Calculated properties

compound	case	functional	remark	mean Born effective charge of Si [e]	mean Born effective charge of Hf [e]	mean Born effective charge of Zr [e]	mean Born effective charge of O [e]
Si-doped monoclinic Hf0.5Zr0.5O2 (P21/c) with 6.25% of cation sites substituted	-2% biaxial strain relative to the polar phase's (001) plane, lowest-energy orientation for this phase, one Hf15Zr15Si2O64 SQS cell	r²SCAN+rVV10	the monoclinic phase is strongly distorted	4.12	5.18	5.26	-2.57